Relaxed structures from a DFT study of these cases:
- C on O's site with added H near the interface of amorphous HfO2 on amorphous In3GaZn2O8
- C on O's site near the interface of amorphous HfO2 on amorphous In3GaZn2O8

They can include metastable forms and reference structures, such as a clean host or a free molecule. Learned potentials proposed many of the starting structures, and made any amorphous part.

A periodic cell (CGa10HHf40In30O159Zn20, charge +2, net moment 1 μB), relaxed in r2SCAN:
261
Lattice="11 0 0 0 11 0 0 0 26.6804" pbc="T T T"
O 4.355 5.753 0.332
In 1.725 9.254 0.259
O 5.077 0.005 0.518
Ga 0.841 4.078 0.742
O 3.475 8.27 0.735
In 9.631 1.825 0.939
O 10.51 5.385 0.894
Zn 5.063 1.866 1.095
O 0.414 7.777 1.127
O 7.006 5.303 1.424
Zn 6.911 7.391 1.424
O 7.418 9.654 1.487
O 8.861 7.338 1.595
In 9.626 9.38 1.781
O 0.606 2.606 1.915
O 0.715 10.203 1.906
In 1.895 0.944 2.009
O 1.953 5.059 1.958
In 4.859 9.517 1.971
In 3.655 6.518 2.109
Zn 7.226 0.409 2.296
In 8.89 5.245 2.317
Zn 5.913 4.119 2.438
Ga 0.737 6.445 2.404
O 9.254 0.393 2.45
O 3.59 2.139 2.461
O 6.446 2.278 2.471
O 9.17 3.186 2.735
O 5.385 7.617 2.754
O 3.136 10.407 2.974
Zn 3.03 3.806 3.258
O 2.111 7.317 3.329
O 4.599 5.03 3.463
O 5.777 10.711 3.555
O 10.514 5.89 3.651
In 1.54 9.233 3.701
Zn 4.236 0.855 3.898
Zn 7.759 2.465 3.909
O 10.281 9.073 3.889
In 0.019 3.359 3.961
O 7.903 5.606 4.224
O 0.745 1.236 4.257
In 9.967 0.124 4.467
In 5.767 6.592 4.631
In 9.235 7.358 4.613
O 1.858 3.966 4.749
O 8.014 0.688 4.849
O 7.293 8.091 4.853
In 6.636 9.928 5.306
O 3.59 1.27 5.617
O 7.011 3.106 5.614
O 9.774 3.619 5.603
O 3.839 6.964 5.685
Ga 8.066 4.642 5.837
O 1.851 9.398 5.783
In 2.607 5.304 6.141
In 1.607 0.918 6.203
O 6.326 5.535 6.322
O 9.916 7.788 6.529
O 4.812 9.674 6.465
O 10.623 10.987 6.488
Ga 3.347 8.508 6.557
In 7.67 1.438 6.802
Zn 5.458 3.578 6.836
Zn 0.24 9.117 6.936
Ga 4.375 0.388 7.078
O 7.525 10.372 7.162
O 3.777 4.244 7.444
O 1.013 5.498 7.429
O 5.681 1.594 7.503
In 10.672 3.886 7.547
O 8.8 5.149 7.523
O 0.872 2.135 7.87
Ga 9.165 6.918 7.922
O 2.783 0.194 7.968
O 9.053 2.278 8.038
Zn 6.212 6.118 8.104
O 2.767 8.075 8.264
In 10.308 0.593 8.528
O 6.225 4.138 8.694
O 7.549 7.484 8.676
O 0.385 9.74 8.835
Zn 1.461 6.661 8.95
In 7.011 9.525 8.975
Zn 2.257 1.835 9.207
O 10.426 7.002 9.278
In 8.081 3.682 9.44
Zn 5.691 1.51 9.534
In 4.235 4.461 9.505
In 2.466 9.72 9.572
O 5.274 10.582 9.566
O 10.18 4.234 9.722
O 8.961 10.082 9.689
O 4.022 2.42 9.826
O 5.245 6.436 9.8
O 7.391 1.905 10.317
O 2.628 5.674 10.279
Ga 10.448 8.795 10.255
O 10.339 1.267 10.52
O 2.194 0.457 10.696
O 1.263 8.097 10.75
Ga 9.845 5.928 10.795
O 8.097 5.231 10.922
In 7.031 6.979 10.957
In 3.801 7.183 11.147
O 6.651 8.998 11.124
In 8.531 0.473 11.221
O 1.771 3.011 11.174
O 9.179 7.681 11.331
In 10.747 3.13 11.393
O 3.616 9.18 11.413
Ga 5.221 10.137 11.489
Zn 0.695 0.445 11.903
In 3.508 1.873 11.851
O 4.148 4.034 12.091
O 10.716 9.774 12.103
O 5.327 0.882 12.205
H 6.852 2.788 12.198
In 2.124 4.784 12.201
O 10.92 5.232 12.171
O 5.484 6.714 12.54
In 1.255 8.341 12.816
O 7.944 10.694 12.99
O 10.61 1.803 13.052
In 9.072 8.822 13.107
Ga 5.143 5.035 13.208
O 2.648 6.628 13.154
C 7.119 2.85 13.251
O 2.396 0.938 13.463
O 5.19 9.9 13.652
Zn 8.969 2.505 13.945
O 6.548 3.944 13.854
O 10.652 7.484 13.872
O 1.233 3.913 14.016
Zn 5.865 8.105 13.954
O 7.706 7.742 14.12
Hf 6.365 0.523 14.185
Zn 3.355 10.379 14.264
Hf 10.942 5.557 14.397
O 9.303 4.425 14.518
O 2.272 8.737 14.629
Hf 1.084 1.991 14.663
O 4.424 5.277 14.914
O 5.11 1.995 15.143
Hf 3.163 6.979 15.29
O 0.631 10.849 15.349
O 8.059 0.464 15.414
O 10.245 2.256 15.631
Zn 8.273 6.749 15.597
Zn 9.879 0.242 15.651
O 4.899 7.975 15.664
O 1.493 5.933 15.807
Hf 5.725 3.911 15.897
O 2.34 2.3 16.208
O 3.172 10.664 16.24
O 5.865 10.837 16.211
O 9.972 5.987 16.284
O 7.414 2.828 16.449
O 6.943 5.458 16.396
Hf 9.229 3.893 16.544
Hf 1.489 9.653 16.755
Hf 4.292 1.182 16.862
O 7.624 7.988 17.06
Hf 5.791 8.977 17.183
O 2.514 7.836 17.251
Hf 7.682 0.965 17.364
O 4.485 3.473 17.375
O 10.809 8.313 17.397
O 0.124 4.073 17.542
O 9.486 10.718 17.589
Hf 0.642 6.422 17.652
Hf 2.038 3.312 17.895
O 5.882 1.319 18.338
O 9.211 2.094 18.265
O 8.618 4.696 18.267
Hf 9.036 8.82 18.35
Hf 7.058 6.073 18.36
O 5.324 7.43 18.438
O 4.483 9.929 18.524
O 7.234 10.084 18.54
O 1.304 10.674 18.474
O 3.332 1.86 18.677
O 2.159 5.188 18.694
O 0.88 2.152 19.118
Hf 10.481 0.591 19.251
O 5.953 4.823 19.283
Hf 3.641 8.163 19.435
Hf 5.2 3.023 19.49
Hf 10.07 3.69 19.472
O 10.69 5.87 19.491
O 8.363 7.22 19.495
O 1.514 7.737 19.739
O 10.006 9.545 19.975
Hf 2.496 0.685 20.125
Hf 5.885 10.714 20.065
O 6.81 2.475 20.51
Hf 1.537 5.788 20.64
O 4.509 1.058 20.745
O 9.825 1.952 20.715
O 3.64 6.559 20.656
O 8.726 4.504 20.751
O 2.718 9.726 20.759
O 5.069 9.038 20.915
O 0.629 0.197 21.009
O 0.493 4.001 21.047
O 4.262 3.711 21.158
Hf 9.298 6.353 21.162
Hf 0.703 9.083 21.202
O 7.311 10.671 21.407
O 2.29 1.937 21.738
O 0.106 6.994 21.862
Hf 7.491 3.494 22.016
Hf 0.308 2.148 22.118
O 8.031 7.618 22.093
Hf 4.394 5.511 22.261
O 6.411 5.212 22.381
O 2.255 5.649 22.539
Hf 3.892 9.149 22.627
Hf 4.147 2.16 22.68
Hf 8.203 9.533 22.677
O 1.952 8.575 22.829
O 10.222 9.402 22.785
O 4.2 0.043 23.125
O 8.862 5.372 23.09
O 6.192 2.366 23.26
O 8.917 2.613 23.276
O 4.792 7.383 23.282
O 4.032 4.056 23.644
O 0.608 0.674 23.729
O 0.451 3.257 23.83
Hf 7.269 6.592 23.818
Hf 1.354 6.87 23.843
O 8.626 10.921 24.249
O 7.278 8.649 24.271
O 3.219 1.835 24.57
Hf 9.732 4.203 24.554
Hf 7.534 1.698 24.682
Hf 10.512 10.244 24.693
O 6.139 0.187 24.923
O 10.932 5.908 24.902
O 3.735 9.205 24.867
O 5.757 5.795 24.993
O 2.805 6.307 25.06
O 0.586 8.498 25.241
Hf 4.135 0.124 25.278
Hf 1.186 1.884 25.285
O 8.048 3.507 25.49
O 8.407 6.263 25.503
Hf 3.863 4.318 25.617
Hf 4.492 7.386 25.605
Hf 7.285 9.895 26.091
O 10.855 0.55 26.204
O 10.607 3.111 26.201
O 9.291 9.146 26.219
O 2.176 3.501 26.29
Zn 6.762 4.682 26.303
O 5.29 3.15 26.373
Hf 10.037 7.109 26.357
O 2.396 0.318 26.525
O 7.939 0.955 26.632
O 6.047 8.29 26.561

A periodic cell (CGa10HHf40In30O159Zn20, charge +2, net moment 1 μB), relaxed in r2SCAN:
261
Lattice="11 0 0 0 11 0 0 0 26.6804" pbc="T T T"
O 4.357 5.742 0.338
In 1.722 9.247 0.253
O 5.066 0.007 0.519
Ga 0.842 4.074 0.737
O 3.468 8.262 0.739
In 9.634 1.825 0.931
O 10.511 5.385 0.906
Zn 5.047 1.871 1.076
O 0.409 7.777 1.137
O 7 5.302 1.429
Zn 6.911 7.391 1.416
O 7.412 9.644 1.482
O 8.858 7.336 1.621
In 9.618 9.383 1.773
O 0.597 2.606 1.917
O 0.706 10.207 1.901
In 1.891 0.944 1.98
O 1.95 5.056 1.96
In 4.862 9.511 1.961
In 3.645 6.516 2.106
Zn 7.21 0.419 2.24
In 8.883 5.24 2.316
O 9.239 0.397 2.445
O 3.576 2.144 2.443
Zn 5.887 4.126 2.425
Ga 0.727 6.436 2.406
O 6.423 2.284 2.464
O 9.16 3.186 2.755
O 5.381 7.611 2.75
O 3.131 10.405 2.958
Zn 3.011 3.8 3.255
O 2.1 7.306 3.342
O 4.584 5.028 3.477
O 5.778 10.716 3.544
O 10.51 5.872 3.662
In 1.536 9.232 3.685
Zn 4.232 0.854 3.866
Zn 7.731 2.451 3.895
O 10.276 9.08 3.885
In 10.998 3.368 3.967
O 7.903 5.612 4.232
O 0.718 1.257 4.261
In 9.958 0.128 4.453
In 5.768 6.597 4.623
In 9.226 7.367 4.594
O 1.841 3.966 4.753
O 8.009 0.691 4.853
O 7.285 8.096 4.862
In 6.632 9.937 5.303
O 3.548 1.301 5.567
O 7.021 3.114 5.61
O 9.77 3.596 5.652
O 3.852 6.989 5.677
Ga 8.069 4.647 5.836
O 1.831 9.409 5.77
In 2.607 5.339 6.098
In 1.573 0.973 6.2
O 6.318 5.538 6.327
O 4.79 9.703 6.436
O 10.597 0.019 6.492
O 9.899 7.805 6.513
Ga 3.333 8.53 6.535
In 7.684 1.442 6.792
Zn 5.449 3.61 6.791
Zn 0.223 9.136 6.918
Ga 4.331 0.415 7.008
O 7.507 10.379 7.174
O 5.657 1.61 7.419
O 3.768 4.27 7.409
O 1.023 5.567 7.392
In 10.706 3.953 7.544
O 8.786 5.17 7.527
O 0.842 2.177 7.872
Ga 9.149 6.955 7.915
O 2.768 0.244 7.953
Zn 6.174 6.156 8.09
O 8.932 2.231 8.202
O 2.775 8.103 8.249
In 10.307 0.596 8.538
O 6.199 4.09 8.694
O 7.536 7.492 8.678
O 0.374 9.74 8.82
Zn 1.448 6.714 8.931
In 7.032 9.55 9.013
Zn 2.201 1.868 9.259
O 10.419 7.06 9.264
Zn 5.628 1.596 9.38
In 8.081 3.807 9.403
In 4.186 4.505 9.47
In 2.467 9.744 9.552
O 5.36 10.7 9.61
O 10.196 4.321 9.657
O 8.94 10.169 9.74
O 3.995 2.48 9.84
O 5.23 6.416 9.788
O 2.592 5.706 10.257
Ga 10.443 8.846 10.272
O 10.545 1.184 10.515
O 7.275 2.014 10.553
O 2.312 0.471 10.698
Ga 9.862 6.003 10.792
O 1.261 8.147 10.758
O 8.122 5.235 10.968
In 6.998 6.96 10.989
In 3.775 7.204 11.149
O 6.585 8.955 11.079
O 1.687 2.995 11.184
H 6.697 2.091 11.345
In 10.648 3.181 11.331
O 9.15 7.722 11.314
O 3.652 9.211 11.335
In 8.708 0.514 11.363
Ga 5.245 10.186 11.489
Zn 0.831 0.407 11.926
In 3.523 1.925 11.883
O 4.059 4.055 12.11
O 10.687 9.796 12.106
In 2.055 4.8 12.175
O 10.948 5.398 12.165
O 5.405 0.971 12.263
O 5.416 6.712 12.521
C 9.489 2.177 12.844
In 1.213 8.327 12.831
O 7.832 10.568 12.972
In 9.031 8.791 13.134
Ga 5.086 5.038 13.233
O 2.607 6.641 13.152
O 2.343 0.941 13.431
O 10.42 1.344 13.389
Zn 8.134 3.285 13.594
O 5.106 9.868 13.61
O 6.455 4.013 13.828
O 1.099 3.87 13.949
O 10.613 7.532 13.93
Zn 5.824 8.074 13.946
O 7.655 7.653 14.079
Hf 6.312 0.398 14.231
Zn 3.288 10.386 14.292
Hf 10.917 5.596 14.405
O 9.165 4.617 14.551
O 2.224 8.748 14.642
Hf 1.118 2.022 14.778
O 4.336 5.275 14.942
O 5.147 1.931 15.119
Zn 9.835 0.455 15.317
Hf 3.139 6.98 15.308
O 8.015 0.401 15.423
O 0.597 10.9 15.415
Zn 8.236 6.669 15.576
O 4.884 7.969 15.658
O 10.416 2.364 15.787
Hf 5.755 3.907 15.819
O 1.471 5.912 15.795
O 2.425 2.381 16.212
O 3.122 10.71 16.249
O 5.804 10.748 16.177
O 9.992 5.983 16.321
O 7.468 2.814 16.369
O 6.889 5.454 16.434
Hf 9.26 3.879 16.538
Hf 1.435 9.668 16.758
Hf 4.32 1.178 16.867
O 7.636 7.957 17.045
O 2.502 7.824 17.25
Hf 5.804 8.929 17.193
Hf 7.741 0.951 17.361
O 4.584 3.429 17.372
O 10.816 8.305 17.398
O 0.147 4.121 17.618
O 9.495 10.717 17.603
Hf 0.645 6.415 17.667
Hf 2.04 3.325 17.935
O 5.92 1.292 18.32
O 9.207 2.094 18.281
O 8.612 4.663 18.268
Hf 9.039 8.822 18.326
Hf 7.056 6.045 18.385
O 5.312 7.399 18.443
O 4.485 9.912 18.519
O 7.231 10.059 18.516
O 1.308 10.662 18.497
O 3.345 1.859 18.677
O 2.195 5.189 18.72
O 0.888 2.139 19.123
Hf 10.482 0.576 19.244
O 5.965 4.823 19.365
Hf 3.63 8.157 19.423
Hf 5.223 3.009 19.474
Hf 10.067 3.687 19.483
O 10.69 5.881 19.514
O 8.36 7.217 19.493
O 1.511 7.732 19.741
O 10.012 9.523 19.975
Hf 5.895 10.701 20.049
Hf 2.502 0.672 20.116
O 6.826 2.446 20.503
O 4.521 1.044 20.735
O 9.83 1.946 20.722
Hf 1.537 5.788 20.654
O 3.635 6.571 20.672
O 8.73 4.51 20.767
O 2.723 9.714 20.761
O 5.077 9.031 20.911
O 0.633 0.188 21.013
O 0.506 3.993 21.047
O 4.273 3.692 21.154
Hf 9.297 6.364 21.158
Hf 0.702 9.08 21.199
O 7.323 10.664 21.392
O 2.299 1.924 21.731
O 0.108 6.991 21.881
Hf 7.487 3.48 22.005
Hf 0.32 2.138 22.106
O 8.021 7.62 22.096
Hf 4.402 5.494 22.244
O 6.416 5.201 22.393
O 2.26 5.639 22.549
Hf 3.898 9.134 22.615
Hf 4.152 2.148 22.669
Hf 8.2 9.533 22.674
O 1.955 8.568 22.833
O 10.217 9.402 22.789
O 4.203 0.029 23.121
O 8.868 5.386 23.105
O 6.191 2.358 23.261
O 8.902 2.615 23.282
O 4.798 7.371 23.287
O 4.035 4.048 23.638
O 0.61 0.665 23.728
O 0.447 3.248 23.825
Hf 7.267 6.589 23.816
Hf 1.354 6.865 23.841
O 7.276 8.649 24.274
O 8.619 10.921 24.259
Hf 9.732 4.198 24.545
O 3.216 1.826 24.564
Hf 7.526 1.702 24.688
Hf 10.509 10.243 24.69
O 6.136 0.184 24.926
O 10.934 5.904 24.912
O 3.732 9.196 24.869
O 5.757 5.788 24.999
O 2.803 6.299 25.069
O 0.58 8.494 25.245
Hf 4.131 0.115 25.268
Hf 1.185 1.884 25.276
O 8.06 3.502 25.508
O 8.399 6.272 25.519
Hf 3.866 4.314 25.608
Hf 4.489 7.377 25.599
Hf 7.283 9.886 26.08
O 10.85 0.555 26.202
O 10.613 3.116 26.201
O 9.29 9.142 26.224
O 2.184 3.491 26.293
Zn 6.77 4.685 26.302
O 5.3 3.145 26.356
Hf 10.038 7.103 26.357
O 2.39 0.309 26.519
O 7.927 0.952 26.648
O 6.038 8.29 26.562

A periodic cell (CGa10HHf40In30O159Zn20, charge +2, net moment 1 μB), relaxed in r2SCAN:
261
Lattice="11 0 0 0 11 0 0 0 26.6804" pbc="T T T"
O 4.358 5.738 0.337
In 1.727 9.251 0.264
O 5.082 0.006 0.504
Ga 0.843 4.084 0.747
O 3.47 8.252 0.729
In 9.632 1.836 0.933
O 10.522 5.398 0.92
Zn 5.055 1.872 1.063
O 0.407 7.787 1.138
O 7.002 5.3 1.421
Zn 6.907 7.385 1.425
O 7.428 9.643 1.481
O 8.856 7.333 1.587
In 9.62 9.38 1.787
O 0.588 2.614 1.915
In 4.861 9.494 1.934
O 0.703 10.213 1.907
In 1.882 0.954 1.97
O 1.945 5.043 1.997
In 3.657 6.503 2.114
Zn 7.223 0.423 2.218
In 8.882 5.257 2.322
O 9.25 0.404 2.447
O 3.569 2.161 2.405
Zn 5.906 4.111 2.419
Ga 0.73 6.447 2.409
O 6.418 2.268 2.475
O 9.151 3.196 2.746
O 5.389 7.606 2.77
O 3.135 10.411 2.92
Zn 3.017 3.79 3.289
O 2.115 7.32 3.315
O 4.596 5.003 3.466
O 5.778 10.707 3.502
O 10.513 5.889 3.676
In 1.552 9.24 3.681
Zn 4.246 0.864 3.8
Zn 7.751 2.419 3.896
O 10.27 9.069 3.891
In 10.996 3.393 3.961
O 7.89 5.597 4.222
O 0.714 1.284 4.25
In 9.978 0.122 4.463
In 5.778 6.532 4.639
In 9.254 7.352 4.673
O 8.011 0.64 4.842
O 1.86 3.897 4.815
O 7.289 8.03 4.928
In 6.62 9.89 5.229
O 3.538 1.374 5.475
O 7.041 3.056 5.617
O 9.788 3.625 5.635
O 3.86 6.886 5.681
O 1.883 9.311 5.739
Ga 8.083 4.617 5.817
In 1.561 1.204 6.205
In 2.631 5.245 6.194
O 6.293 5.425 6.338
O 4.761 9.704 6.336
O 10.671 0.054 6.486
Ga 3.371 8.455 6.495
O 9.916 7.934 6.567
In 7.631 1.363 6.792
Zn 5.482 3.537 6.816
Ga 4.28 0.421 6.869
Zn 0.328 9.193 6.901
O 7.468 10.309 7.117
O 8.819 5.329 7.399
O 5.614 1.542 7.45
O 3.814 4.169 7.49
O 1.022 5.529 7.45
In 10.572 3.996 7.624
O 2.766 0.356 7.892
O 0.807 2.247 7.938
Ga 9.141 7.056 7.936
O 9.048 2.227 7.982
Zn 6.376 5.972 8.133
O 2.878 8.074 8.245
In 10.336 0.574 8.531
O 7.493 7.488 8.734
O 6.353 4.032 8.816
O 0.597 9.812 8.792
Zn 1.54 6.687 8.918
In 6.971 9.61 8.957
O 10.403 7.053 9.323
Zn 5.406 1.245 9.434
Zn 2.103 1.916 9.357
In 4.315 4.379 9.529
In 2.74 9.803 9.471
In 8.012 3.051 9.59
O 9.097 9.827 9.559
O 4.97 10.313 9.579
O 9.942 4.267 9.736
O 7.273 1.002 9.832
O 5.255 6.365 9.826
O 3.967 2.372 9.924
Ga 10.681 8.809 10.096
O 2.647 5.552 10.199
O 10.151 1.185 10.543
O 2.223 0.389 10.734
Ga 9.857 5.845 10.75
O 1.408 7.978 10.667
In 6.897 7.043 10.93
In 3.686 7.122 11.125
O 6.763 9.155 11.132
In 8.5 0.039 11.205
O 1.486 2.864 11.169
O 8.883 7.301 11.425
O 3.599 9.108 11.563
Ga 5.192 10.079 11.595
In 10.422 3.013 11.671
C 8.125 3.541 11.722
O 8.054 4.905 11.684
Zn 0.649 0.38 11.801
In 3.501 1.83 11.946
O 10.688 9.572 11.911
O 4.004 3.976 12.131
In 1.985 4.677 12.06
O 10.892 5.226 12.158
O 5.414 0.849 12.269
H 7.476 3.112 12.488
O 5.396 6.706 12.537
In 1.341 8.312 12.745
O 10.714 1.446 13.142
O 2.566 6.517 13.118
In 9.105 8.591 13.086
O 8.162 10.529 13.161
Ga 4.857 5.056 13.307
O 2.564 0.913 13.569
Zn 7.834 5.409 13.608
O 5.26 9.773 13.658
O 10.713 7.464 13.836
O 1.195 3.843 13.946
O 6.371 4.229 13.905
Zn 5.854 7.956 14.04
O 7.716 7.353 14.082
Hf 6.302 0.422 14.284
Zn 3.395 10.306 14.333
O 9.298 4.495 14.438
Hf 0.034 5.532 14.388
O 2.243 8.733 14.59
Zn 9.719 0.62 14.699
Hf 1.133 1.946 14.713
O 4.242 5.308 15.04
O 5.192 1.966 15.127
O 0.429 10.865 15.345
O 7.993 0.545 15.426
Hf 3.11 7.011 15.375
O 10.415 2.345 15.701
O 4.885 7.972 15.708
O 1.496 5.88 15.838
Zn 8.38 6.823 15.839
Hf 5.779 3.949 15.868
O 5.746 10.739 16.144
O 2.417 2.34 16.222
O 10.041 5.968 16.25
O 3.064 10.697 16.267
O 6.878 5.553 16.432
O 7.455 2.892 16.452
Hf 9.294 3.841 16.464
Hf 1.321 9.737 16.72
Hf 4.268 1.2 16.85
O 7.635 8.08 17.052
O 2.433 7.855 17.238
Hf 5.772 8.974 17.245
Hf 7.776 1.005 17.373
O 4.521 3.471 17.375
O 10.752 8.309 17.407
O 0.158 4.133 17.585
Hf 0.652 6.442 17.679
O 9.46 10.752 17.687
Hf 2.055 3.352 17.903
O 9.241 2.158 18.25
O 8.648 4.729 18.196
O 5.9 1.317 18.278
Hf 7.058 6.04 18.416
Hf 9.027 8.882 18.399
O 5.303 7.424 18.47
O 4.462 9.95 18.542
O 7.195 10.1 18.544
O 1.264 10.705 18.479
O 3.338 1.867 18.672
O 2.183 5.221 18.728
O 0.9 2.19 19.135
Hf 10.483 0.63 19.249
Hf 10.069 3.743 19.449
O 5.979 4.798 19.359
Hf 5.198 2.997 19.462
O 10.687 5.913 19.508
O 8.337 7.239 19.508
Hf 3.622 8.196 19.456
O 1.51 7.763 19.756
O 10.005 9.545 20.032
Hf 2.483 0.709 20.124
Hf 5.894 10.75 20.072
O 6.814 2.402 20.48
O 4.499 1.082 20.736
O 9.809 2.001 20.709
O 8.684 4.546 20.709
Hf 1.537 5.814 20.661
O 3.638 6.599 20.685
O 2.707 9.753 20.772
O 5.067 9.069 20.92
O 0.619 0.228 21.019
O 0.47 4.042 21.06
O 4.277 3.713 21.15
Hf 9.3 6.376 21.165
Hf 0.7 9.108 21.223
O 7.313 10.674 21.422
O 2.284 1.964 21.737
O 0.113 7.012 21.885
Hf 7.496 3.464 21.965
Hf 0.297 2.178 22.105
O 8.024 7.63 22.1
Hf 4.411 5.509 22.246
O 6.426 5.193 22.389
O 2.266 5.653 22.551
Hf 3.901 9.152 22.632
Hf 4.142 2.174 22.671
Hf 8.206 9.54 22.69
O 1.963 8.583 22.844
O 10.223 9.41 22.811
O 4.189 0.055 23.121
O 8.887 5.394 23.078
O 6.194 2.367 23.239
O 8.906 2.627 23.265
O 4.813 7.382 23.284
O 4.04 4.066 23.638
O 0.597 0.691 23.729
O 0.444 3.274 23.828
Hf 7.274 6.586 23.808
Hf 1.358 6.876 23.846
O 7.282 8.646 24.285
O 8.623 10.932 24.266
Hf 9.726 4.222 24.549
O 3.217 1.853 24.572
Hf 7.523 1.711 24.675
Hf 10.514 10.258 24.704
O 6.139 0.191 24.912
O 10.943 5.914 24.919
O 3.756 9.208 24.865
O 5.766 5.799 24.999
O 2.811 6.31 25.067
Hf 4.133 0.133 25.266
Hf 1.179 1.905 25.273
O 0.589 8.508 25.25
O 8.055 3.505 25.494
O 8.418 6.247 25.497
Hf 3.866 4.315 25.611
Hf 4.497 7.381 25.597
Hf 7.283 9.896 26.083
O 10.855 0.574 26.211
O 10.607 3.134 26.201
O 9.293 9.15 26.22
O 5.308 3.143 26.34
O 2.18 3.508 26.297
Zn 6.771 4.686 26.298
Hf 10.037 7.116 26.36
O 2.393 0.31 26.512
O 7.922 0.962 26.646
O 6.035 8.299 26.577
